Computed values

HSE06 gives interstitial aluminum (Al_i) in zincblende zinc(II) sulfide (remark: this charge state isn't settled) a nearest-neighbour distance d_NN of Al (neighbour: S), charge -1 of 2.25 Å.
r2SCAN on HSE06 geometries gives interstitial Ag in monoclinic HfO2 in P21/c (charge 0, spin 1/2, about C1 symmetry, nucleus: Ag with 3 O at 2.13 to 2.32 Å and 4 Hf at 2.57 to 2.83 Å, part of the defect and with the most spin) (remark: this charge is never the stable one) a net spin within the atom's Voronoi cell of 0.215 electrons.
ωB97X-D3(BJ) gives MoBr4 + SiH2I2 → MoBr3I + SiH2BrI (gas-phase ligand exchange) a newly formed Mo–I bond distance in product 1 of 2.54 Å, a Mayer bond order of the first product's new molybdenum–iodine bond of 1.28, a partial atomic charge (Hirshfeld) on Mo in product 1 of 0.45 e, a distance between the newly bonded Si and Br atoms in the second product of 2.20 Å, a Mayer bond order of the new Si-Br bond in the second product of 1.17 and a Si Hirshfeld charge (product 2) of 0.27 e.
optB88-vdW//rev-vdW-DF2 predicts that atomic I adsorbed on Ru(0001) precovered with 1.3 dmpd per nm² (1.59 nm² cell, dmpd: 2,4-dimethylpentadienyl) (remark: the same calculation in rev-vdW-DF2 missed its lab check on clean surfaces; the clean surface's cell may differ in width) has a ΔΔE_ads vs. clean surface (positive = weaker binding) of 0.01 eV.
HSE06 ΔSCF on r2SCAN geometries predicts that a Ga atom (neighbours O at 1.82, 1.93, 2.00 and 2.15 Å; H at 1.62 Å; nearest metal In at 2.92 Å; 1.62 Å from the defect) at an O vacancy holding one H (charge +1; as H on metal; the missing O was bonded to 2 In, 1 Ga and 1 Zn; nearest metals Ga at 1.8 Å, Zn at 2.1 Å, In at 2.2 Å, In at 2.5 Å and In at 3.4 Å) in amorphous indium gallium zinc oxide with an atomic ratio of In:Ga:Zn = 3:2:1 (remark: not checked against measurements; a learned potential made the glass; without the cell's charged background, about 0.2 eV higher per unit of positive charge) has a ΔBE(Ga 2p) relative to the Ga mean in the defect-free film of 0.07 eV.
r2SCAN on r2SCAN+rVV10 geometries predicts that a surface Cu atom (bonded to H and 9 Cu; level with the adsorbate-free surface's top heavy atom; one of 3 alike) beside reacted SbH3 (split into H2Sb (on Cu) and H (on Cu)) on bare Cu(111) (coverage 1.14 per nm²) (remark: other products may be lower) has a Cu Bader charge (ground state) of 0.08 e, a Bader charge of Cu with the core hole (hole charge included) of 0.57 e and a range (max − min) of Cu 2p3/2 shifts over like atoms in the initial-state approximation of 0.11 eV.
rev-vdW-DF2 gives an ordered monolayer of the sulfonic acid C12H26O3S (R-SO3H → RSO3* + H*, R = dodecyl, H* on a surface anion) on bare rutile TiO2(110) (2.61 molecules per nm², 1 per cell) (remark: this kind of calculation missed its lab check; sensitive to the slab's thickness; such changes were mostly too negative) a coating-induced vacuum level shift without band bending of -0.69 eV.
HSE06 predicts that an oxygen monovacancy neighboring substitutional silicon on the germanium site (VO–SiGe) in rutile germanium oxide in P42/mnm (charge +1, spin 1/2, about C2v symmetry, nucleus: O with 1 Si at 1.76 Å and 2 Ge at 1.91 to 1.98 Å, 3.37 Å from the atom with the most spin, mean of 4 alike) (remark: this charge is never the stable one) has a ¹⁷O A-tensor eigenvalue of smallest magnitude of -5.34 MHz, an intermediate-magnitude principal value of the ¹⁷O hyperfine tensor of -5.35 MHz, a ¹⁷O principal hyperfine coupling constant (largest in magnitude) of -9.53 MHz and a core contribution to the ¹⁷O Fermi contact term of 0.87 MHz.
r2SCAN predicts that orthorhombic nickel germanide in Pnma (MnP-type phase, cell edges b < a < c, stretched along [100] with zero transverse and shear stresses) (remark: this method missed its lab check) has an ideal tensile strength (first maximum of the true stress) of 14.6 GPa and an ideal strength to Young's modulus ratio of 0.105.
rev-vdW-DF2 predicts that the band of the symmetric stretch of H bonded to Mo and Si (mixed with the antisymmetric stretch of H bonded to Mo and Si; one mode per cell) at the reacting site after the step SiH3* → SiH2* + H* (earlier: SiH4 dissociates at its bond to H) on Mo(110) (clean) (simulation cell of 1.1 nm²) (remark: not checked against measurements; the product may have lower forms) has an IR intensity per cell from the dynamic dipole normal to the surface of 9.0 km/mol.
r2SCAN+rVV10//rev-vdW-DF2 gives bond cleavage in N2O* yielding NO* and N* on the (111) facet of Rh after preadsorption of 1.9 C5H4Et per nm² (A = 1.57 nm²) (remark: the same calculation in rev-vdW-DF2 missed its lab check on clean surfaces' barriers; the slab's lower magnetic state isn't used; the clean surface's cell may differ in width) a coverage-induced shift of the transition-state energy from its clean-surface value, both relative to the gas phase of 0.18 eV.
DD-r2SCAN gives a substitutional zinc impurity neighboring a substitutional selenium impurity (ZnSi–SeSi) in diamond cubic silicon (ground-state structure at each charge state q) a V_rel (q = 0) of 5.8 Å^3, a rate of change of formation energy with (001) in-plane biaxial tensile strain at charge 0 of -45 meV/%, a strain derivative of the defect formation energy for uniaxial stress along [110] (tensile strain positive), charge state 0, minimum over defect orientations of -24 meV/% and a strain derivative of the defect formation energy for uniaxial stress along [110] (tensile strain positive), charge state 0, maximum over defect orientations of -18 meV/%.
HSE06 ΔSCF on r2SCAN geometries gives substitutional lithium on the gallium site neighboring substitutional indium on the gallium site (LiGa–InGa) in wurtzite gallium(III) nitride (charge -2, atom: In with 4 N at 2.06 to 2.14 Å, part of the defect) (remark: such values missed their lab check, which had only other elements) a ΔE_B(In 3d) relative to In_Ga (q = 0) of -0.95 eV.
r2SCAN on r2SCAN+rVV10 geometries predicts that a surface O atom (bonded to Si, and to Bi of the adsorbate; 0.4 Å below the adsorbate-free surface's top heavy atom) beside the adsorbed product of the step O-BiCl2* + Sb(SiMe3)3 → O-BiCl(Sb(SiMe3)2)* + SiMe3Cl (earlier: BiCl3 binds at O-H and loses Cl as HCl) on SiO2(101) (α-cristobalite, single SiOH: 4.9 nm⁻²) (θ = 0.61 nm⁻²) (remark: the product may have lower forms; less sure, as electrons probably drifted into a level that the hole pulls down) has a Bader charge of O with the core hole (hole charge included) of -0.85 e.
optB88-vdW//rev-vdW-DF2 predicts that the elementary step CH3NH2* → CH3NH* + H* on the Al/Cu-terminated θ-CuAl2(101) surface (remark: not checked against measurements) has an energy of reaction with all species adsorbed separately of -0.31 eV.
r2SCAN on HSE06 geometries predicts that interstitial hydrogen neighboring substitutional boron on the gallium site (H_i–B_Ga) in zincblende gallium(III) arsenide (charge 0, spin 1/2, about C3v symmetry, nucleus: As with 4 Ga at 2.44 to 2.46 Å, 3.74 Å from the atom with the most spin, mean of 3 alike) has a C_Q(⁷⁵As) of -4.39 MHz and a net spin within the atom's Voronoi cell of 0.027 electrons.